Calculated properties

Ca2Au8Sn (C2/m, monoclinic) by r²SCAN => ρ × λ (worst axis) 22.0 ×10⁻¹⁶ Ω m²
TlCaVCl6 (P312, trigonal) by r2SCAN+U+rVV10 => closest V–Cl contact distance 2.40 Å, closest Ca–Cl contact distance 2.72 Å, closest Tl–Cl contact distance 3.14 Å
Ag3TaF8 (C2/c, monoclinic) by r²SCAN => V/N 13.7 Å³ per atom
CaYbPBr (R3m, rhombohedral) by r2SCAN+rVV10 => average volume of calcium atoms by Bader partitioning 14.2 Å^3, average volume of ytterbium atoms by Bader partitioning 17.2 Å^3, average volume of phosphorus atoms by Bader partitioning 35.0 Å^3, average volume of bromine atoms by Bader partitioning 35.9 Å^3
Ca2Ru3B5 (C2, monoclinic) by r²SCAN => modulus of rigidity 63.8 GPa, Young's modulus (Y) 167 GPa, Poisson's ratio σ 0.31, density ρ 5.27 g/cc, hydrostatic bulk modulus 141 GPa, elastic anisotropy (universal index) 2.7
ThGeI6 (P-31m) by r2SCAN+rVV10 => 5p-projected electron count per I site in the occupied bands 5.2, normalized first moment of the occupied I 5p projected density of states about the VBM -1.77 eV
LaZn2Sb2 (P-3m1, trigonal) by r2SCAN+rVV10 => R(450 nm) 44 %, R(550 nm) 46 %, R(633 nm) 45 %, R(650 nm) 46 %
Tl3Ce2YS6 (C2/m, monoclinic) by r2SCAN+rVV10 => electron effective mass 7.40 m0
HgCdZnF6 (P-31c, trigonal) by r²SCAN => average Bader charge of Hg 1.34 e, average Bader charge of Cd 1.54 e, average Bader charge of Zn 1.52 e, average Bader charge of F -0.73 e
C18H26F12HgN2P2S2 (P-1, triclinic) by r2SCAN+rVV10 => hole eff. mass (6° from [110]) 3.2 m0, hole eff. mass (25° from [1−10]) 21 m0
GdBiO4 (C2/c, monoclinic) by r²SCAN => electron DOS mass m_de 0.37 m0, effective conduction band density of states (300 K) 5.6e+18 per cm³, energy separation to the next conduction band of the same spin 1.28 eV, valence-band hole effective mass 4.0 m0, density-of-states mass m_d* for holes 4.0 m0, 300 K effective density of valence-band states N_V 2e+20 per cm³
Zr2Ni9Ge (P4/mmm, tetragonal) by r²SCAN => average Bader charge of Zr 1.58 e, average Bader charge of Ni -0.37 e, average Bader charge of Ge 0.17 e